First-principles data

a free-standing (010) film of 6 cation layers cut from non-polar orthorhombic (Pbcn) ZrO2, indexed on a 5.0 × 5.6 × 5.2 Å cell, bare by r²SCAN+rVV10 (remark: this method missed its lab check; the Pbcn crystal isn't quite a minimum; it may have no barrier to the lower form; only metastable) => surface relaxation of the metal-layer spacing d_1,2 compared with the bulk crystal (first layer outermost, mean of both surfaces) 0.9 %, surface relaxation of the metal-layer spacing d_2,3 compared with the bulk crystal (first layer outermost, mean of both surfaces) 0.6 %, surface relaxation of the metal-layer spacing d_3,4 compared with the bulk crystal (first layer outermost, mean of both surfaces) 0.7 %
isolated slab of 6 cation layers cleaved from bulk rutile SnO2 (P42/mnm) along the (100) plane, 3 adsorbed HF per face in a 2×1 cell (30 Å²) by r²SCAN+rVV10 (remark: not checked against measurements) => surface relaxation of the metal-layer spacing d_1,2 compared with the bulk crystal (first layer outermost, mean of both surfaces) -0.5 %, surface relaxation of the metal-layer spacing d_2,3 compared with the bulk crystal (first layer outermost, mean of both surfaces) -0.1 %, surface relaxation of the metal-layer spacing d_3,4 compared with the bulk crystal (first layer outermost, mean of both surfaces) -0.1 %
Pca2_1 HfO2 (111) slab in vacuum (4 cation layers), polar axis along c, 4 H2O adsorbed on each surface and 1 H⁺ transferred from the positive to the negative surface per 45 Å² cell by r²SCAN+rVV10 (remark: not checked against measurements) => bulk-referenced out-of-plane strain between cation planes 1 and 2 (labeled from the face with positive bound polarization charge) -0.4 %, bulk-referenced out-of-plane strain between cation planes 2 and 3 (labeled from the face with positive bound polarization charge) -0.1 %
Pca2_1 Hf0.5Zr0.5O2 (111) slab in vacuum (5 cation layers), polarization along c, alternating Hf and Zr planes, 4 O replaced by NH per 45 Å² cell on each surface by r²SCAN+rVV10 (remark: not checked against measurements) => bulk-referenced out-of-plane strain between cation planes 1 and 2 (labeled from the face with positive bound polarization charge) -1.9 %, bulk-referenced out-of-plane strain between cation planes 2 and 3 (labeled from the face with positive bound polarization charge) 0.6 %, bulk-referenced out-of-plane strain between cation planes 3 and 4 (labeled from the face with positive bound polarization charge) 0.4 %, bulk-referenced out-of-plane strain between cation planes 4 and 5 (labeled from the face with positive bound polarization charge) -3.0 %
a free-standing (111) film of 4 cation layers cut from brookite (Pbca) TiO2, indexed on a 9.2 × 5.4 × 5.1 Å cell, with 4 H2O taken up on each face per 74 Å² cell by r²SCAN+rVV10 (remark: not checked against measurements) => surface relaxation of the metal-layer spacing d_1,2 compared with the bulk crystal (first layer outermost, mean of both surfaces) 0.4 %, surface relaxation of the metal-layer spacing d_2,3 compared with the bulk crystal (first layer outermost, mean of both surfaces) -0.2 %